Task: estimate the PBE result for Cs$_{2}$KVF$_{6}$ (#139).
Answer: magnetization M 0.20 μ_B/atom

Q: What does optB86b-vdW give for Ti$_{2}$AgCd (#123) (remark: the magnetic order is undecided)?
A: The magnetization M is 0.06 μ_B/atom.

Task: estimate the r2SCAN+rVV10 result for Tl$_{2}$CdF$_{4}$ (#139).
Answer: magnetization M 0.00 μ_B/atom

Task: estimate the r2SCAN+rVV10 result for CsNaTiO$_{3}$ (#63).
Answer: magnetization M 0.00 μ_B/atom

Q: What does r2SCAN give for Bi2SiO5 (P-1)?
A: The magnetization M is 0.00 μ_B/atom.

Q: What does r2SCAN+U+rVV10 give for RbMnO2 (P21/m)?
A: The magnetization M is 0.00 μ_B/atom.

Task: estimate the r2SCAN+rVV10 result for Mn$_{2}$OSe (#123).
Answer: magnetization M 0.00 μ_B/atom

Q: What does PBE give for CaMn4Pd3O12 (Im-3)?
A: The magnetization M is 0.00 μ_B/atom.

Q: What does r2SCAN+U give for NaFeIr$_{2}$O$_{8}$ (#13)?
A: The magnetization M is 0.00 μ_B/atom.

Task: estimate the r2SCAN+rVV10 result for UO$_{2}$(OH)$_{2}$·H$_{2}$O (#11).
Answer: magnetization M 0.00 μ_B/atom

Q: What does r2SCAN give for Co$_{8}$Pt (#162)?
A: The magnetization M is 1.71 μ_B/atom.

Task: estimate the r2SCAN result for Zn3Sn7 (P-1).
Answer: magnetization M 0.00 μ_B/atom